{"compound": "sphalerite-structure ZnO:Ca (50 at.% of cations)", "system": "relaxed lattice parameters and positions (zero stress), one Zn24Ca24O48 SQS, no configurational averaging", "method": "DFT-PBEsol", "remark": "not checked against measurements", "energy relative to the wurtzite phase [meV per formula unit]": 67.8}
{"compound": "Ca-Hf co-doped h-BN-like AlN (8.33% Ca, 8.33% Hf of cation sites), constrained to be planar", "system": "relaxed lattice parameters and positions (zero stress), one Al40Ca4Hf4N48 SQS, no configurational averaging", "method": "DFT-PBEsol", "remark": "not checked against measurements", "energy relative to the wurtzite phase [meV per formula unit]": 150.2}
{"compound": "zinc and silicon co-doped zinc blende GaN, 25 at.% Zn and 25 at.% Si on the cation sublattice", "system": "relaxed lattice parameters and positions (zero stress), one Ga24Zn12Si12N48 SQS, no configurational averaging", "method": "DFT (LDA)", "remark": "not checked against measurements", "energy relative to the wurtzite phase [meV per formula unit]": -5.4}
{"compound": "Ga0.75Sc0.25N in the NaCl (B1) structure containing 16.7% gadolinium on the metal sites", "system": "relaxed lattice parameters and positions (zero stress), one Ga28Sc12Gd8N48 SQS, no configurational averaging", "method": "DFT (LDA)", "remark": "the same calculation in r2SCAN+rVV10 missed its lab check", "energy relative to the wurtzite phase [meV per formula unit]": 272.1}
{"compound": "sphalerite-structure Al0.75Sc0.25N:La (4.17 at.% of cations)", "system": "relaxed lattice parameters and positions (zero stress), one Al34Sc12La2N48 SQS, no configurational averaging", "method": "HSE06 on r2SCAN+rVV10 geometries", "remark": "not checked against measurements", "energy relative to the wurtzite phase [meV per formula unit]": 116.2}
{"compound": "layered hexagonal Al0.75Sc0.25N (layers constrained to be planar) doped with 6.25% Be on the cation sublattice and charge-compensated by 2.08% vacancies on the N sublattice", "system": "relaxed lattice parameters and positions (zero stress), one Al33Sc12Be3N47 SQS, no configurational averaging", "method": "DFT-r2SCAN", "remark": "not checked against measurements", "energy relative to the wurtzite phase [meV per formula unit]": 130.7}
{"compound": "zinc and vanadium co-doped zinc blende AlN, 25 at.% Zn and 12.5 at.% V on the cation sublattice", "system": "relaxed lattice parameters and positions (zero stress), one Al30Zn12V6N48 SQS, no configurational averaging", "method": "r2SCAN+rVV10", "remark": "not checked against measurements", "energy relative to the wurtzite phase [meV per formula unit]": 35.1}
{"compound": "rs-Al0.67Sc0.33N doped with 8.33 cation% Ca and 8.33 anion% O", "system": "relaxed lattice parameters and positions (zero stress), one Al28Sc16Ca4N44O4 SQS, no configurational averaging", "method": "DFT (LDA)", "remark": "the same calculation in r2SCAN+rVV10 missed its lab check", "energy relative to the wurtzite phase [meV per formula unit]": 39.0}
{"compound": "Sc-substituted GaN in the layered hexagonal phase, kept flat, with Sc at 41.7% cation-site occupancy", "system": "relaxed lattice parameters and positions (zero stress), one Ga28Sc20N48 SQS, no configurational averaging", "method": "HSE06 on r2SCAN+rVV10 geometries", "remark": "not checked against measurements", "energy relative to the wurtzite phase [meV per formula unit]": 145.5}
{"compound": "Sc-substituted GaN in the layered hexagonal phase, kept flat, with Sc at 50% cation-site occupancy", "system": "relaxed lattice parameters and positions (zero stress), one Ga24Sc24N48 SQS, no configurational averaging", "method": "DFT-PBEsol", "remark": "not checked against measurements", "energy relative to the wurtzite phase [meV per formula unit]": 64.3}
{"compound": "h-BN-like Zn0.67Mg0.33O with 2.08% Ti and 2.08% compensating vacancies on the cation sublattice, constrained to be planar", "system": "relaxed lattice parameters and positions (zero stress), one Zn30Mg16TiO48 SQS, no configurational averaging", "method": "DFT-r2SCAN", "remark": "not checked against measurements", "energy relative to the wurtzite phase [meV per formula unit]": 28.1}
{"compound": "AlN in the NaCl (B1) structure containing 50% scandium on the metal sites", "system": "relaxed lattice parameters and positions (zero stress), one Al24Sc24N48 SQS, no configurational averaging", "method": "r2SCAN+rVV10", "remark": "this method missed its lab check", "energy relative to the wurtzite phase [meV per formula unit]": -127.8}
{"compound": "sphalerite-structure Al0.75Sc0.25N:Y (12.5 at.% of cations)", "system": "relaxed lattice parameters and positions (zero stress), one Al30Sc12Y6N48 SQS, no configurational averaging", "method": "DFT-PBEsol", "remark": "not checked against measurements", "energy relative to the wurtzite phase [meV per formula unit]": 116.7}
{"compound": "zinc and zirconium co-doped zinc blende GaN, 16.7 at.% Zn and 16.7 at.% Zr on the cation sublattice", "system": "relaxed lattice parameters and positions (zero stress), one Ga32Zn8Zr8N48 SQS, no configurational averaging", "method": "HSE06 on r2SCAN+rVV10 geometries", "remark": "not checked against measurements; sensitive to the k-mesh or electronic state", "energy relative to the wurtzite phase [meV per formula unit]": 20.9}
{"compound": "h-BN-like Al0.75Sc0.25N with 12.5% Hf and 4.17% compensating vacancies on the cation sublattice, constrained to be planar", "system": "relaxed lattice parameters and positions (zero stress), one Al28Sc12Hf6N48 SQS, no configurational averaging", "method": "DFT-PBEsol", "remark": "not checked against measurements", "energy relative to the wurtzite phase [meV per formula unit]": 33.4}
{"compound": "Li-Zr co-doped h-BN-like GaN (2.08% Li, 4.17% Zr of cation sites), constrained to be planar", "system": "relaxed lattice parameters and positions (zero stress), one Ga45Zr2LiN48 SQS, no configurational averaging", "method": "r2SCAN+rVV10", "remark": "not checked against measurements", "energy relative to the wurtzite phase [meV per formula unit]": 411.5}
{"compound": "layered hexagonal (held flat) Ga0.75Sc0.25N with In on 12.5% of the cation sites", "system": "stress-free, one quasi-random Ga30Sc12In6N48 cell", "method": "DFT-r2SCAN", "remark": "not checked against measurements", "energy relative to the wurtzite phase [meV per formula unit]": 258.2}
{"compound": "Ca/Hf co-doped rocksalt Al0.67Sc0.33N with 2.08% Ca and 2.08% Hf on the cation sites", "system": "relaxed lattice parameters and positions (zero stress), one Al30Sc16HfCaN48 SQS, no configurational averaging", "method": "DFT-PBEsol", "remark": "the same calculation in r2SCAN+rVV10 missed its lab check", "energy relative to the wurtzite phase [meV per formula unit]": 34.7}
{"compound": "layered hexagonal AlN (layers constrained to be planar) doped with 18.8% Zn on the cation sublattice and charge-compensated by 6.25% vacancies on the N sublattice", "system": "relaxed lattice parameters and positions (zero stress), one Al39Zn9N45 SQS, no configurational averaging", "method": "DFT-PBEsol", "remark": "not checked against measurements", "energy relative to the wurtzite phase [meV per formula unit]": 145.9}
{"compound": "lithium and niobium co-doped zinc blende GaN, 8.33 at.% Li and 8.33 at.% Nb on the cation sublattice", "system": "relaxed lattice parameters and positions (zero stress), one Ga40Li4Nb4N48 SQS, no configurational averaging", "method": "DFT (LDA)", "remark": "not checked against measurements", "energy relative to the wurtzite phase [meV per formula unit]": -21.5}
{"compound": "Sb-substituted GaN in the layered hexagonal phase, kept flat, with Sb at 4.17% cation-site occupancy", "system": "relaxed lattice parameters and positions (zero stress), one Ga46Sb2N48 SQS, no configurational averaging", "method": "r2SCAN+rVV10", "remark": "not checked against measurements", "energy relative to the wurtzite phase [meV per formula unit]": 487.1}
{"compound": "Mg-Ta co-doped h-BN-like GaN (33.3% Mg, 16.7% Ta of cation sites), constrained to be planar", "system": "relaxed lattice parameters and positions (zero stress), one Ga24Mg16Ta8N48 SQS, no configurational averaging", "method": "DFT (LDA)", "remark": "not checked against measurements", "energy relative to the wurtzite phase [meV per formula unit]": 92.8}
{"compound": "zinc and titanium co-doped zinc blende AlN, 16.7 at.% Zn and 16.7 at.% Ti on the cation sublattice", "system": "relaxed lattice parameters and positions (zero stress), one Al32Zn8Ti8N48 SQS, no configurational averaging", "method": "HSE06 on r2SCAN+rVV10 geometries", "remark": "not checked against measurements", "energy relative to the wurtzite phase [meV per formula unit]": 27.4}
{"compound": "magnesium and silicon co-doped zinc blende AlN, 4.17 at.% Mg and 4.17 at.% Si on the cation sublattice", "system": "relaxed lattice parameters and positions (zero stress), one Al44Mg2Si2N48 SQS, no configurational averaging", "method": "DFT-r2SCAN", "remark": "not checked against measurements", "energy relative to the wurtzite phase [meV per formula unit]": 56.5}
{"compound": "AlN in the NaCl (B1) structure containing 25% chromium on the metal sites", "system": "relaxed lattice parameters and positions (zero stress), one Al36Cr12N48 SQS, no configurational averaging", "method": "DFT-r2SCAN", "remark": "the same calculation in r2SCAN+rVV10 missed its lab check; a structure has almost no gap, so the k-mesh may be too coarse; an electronic state is unsure", "energy relative to the wurtzite phase [meV per formula unit]": -22.4}
{"compound": "magnesium and titanium co-doped zinc blende AlN, 12.5 at.% Mg and 12.5 at.% Ti on the cation sublattice", "system": "relaxed lattice parameters and positions (zero stress), one Al36Mg6Ti6N48 SQS, no configurational averaging", "method": "DFT (LDA)", "remark": "not checked against measurements", "energy relative to the wurtzite phase [meV per formula unit]": 33.6}
{"compound": "zinc blende AlN with Er on 8.33% of the cation sites", "system": "stress-free, one quasi-random Al44Er4N48 cell", "method": "DFT-r2SCAN", "remark": "not checked against measurements", "energy relative to the wurtzite phase [meV per formula unit]": 59.8}
{"compound": "rock salt GaN with Er on 8.33% of the cation sites", "system": "stress-free, one quasi-random Ga44Er4N48 cell", "method": "HSE06 on r2SCAN+rVV10 geometries", "remark": "the same calculation in r2SCAN+rVV10 missed its lab check", "energy relative to the wurtzite phase [meV per formula unit]": 817.1}
{"compound": "rock salt ZnO with Mg on 50% of the cation sites", "system": "stress-free, one quasi-random Zn24Mg24O48 cell", "method": "DFT-PBEsol", "remark": "the same calculation in r2SCAN+rVV10 missed its lab check", "energy relative to the wurtzite phase [meV per formula unit]": -4.0}
{"compound": "Al0.75Sc0.25N in the NaCl (B1) structure containing 2.08% indium on the metal sites", "system": "relaxed lattice parameters and positions (zero stress), one Al35Sc12InN48 SQS, no configurational averaging", "method": "r2SCAN+rVV10", "remark": "this method missed its lab check", "energy relative to the wurtzite phase [meV per formula unit]": 174.8}
{"compound": "zinc and hafnium co-doped zinc blende GaN, 8.33 at.% Zn and 8.33 at.% Hf on the cation sublattice", "system": "relaxed lattice parameters and positions (zero stress), one Ga40Zn4Hf4N48 SQS, no configurational averaging", "method": "DFT-r2SCAN", "remark": "not checked against measurements", "energy relative to the wurtzite phase [meV per formula unit]": 8.3}
{"compound": "Be-substituted ZnO in the layered hexagonal phase, kept flat, with Be at 8.33% cation-site occupancy", "system": "relaxed lattice parameters and positions (zero stress), one Zn44Be4O48 SQS, no configurational averaging", "method": "HSE06 on r2SCAN+rVV10 geometries", "remark": "not checked against measurements", "energy relative to the wurtzite phase [meV per formula unit]": 154.2}